1. Fe1 Mn2 Nb3 (No. 123): r2SCAN meta-GGA real part of the relative permittivity at 633 nm 6.5, imaginary part of the dielectric constant at a wavelength of 633 nm 40
2. Cu4 Mg1 Sr2 Zn3 (No. 115): r2SCAN meta-GGA real part of the relative permittivity at 633 nm -19, imaginary part of the dielectric constant at a wavelength of 633 nm 10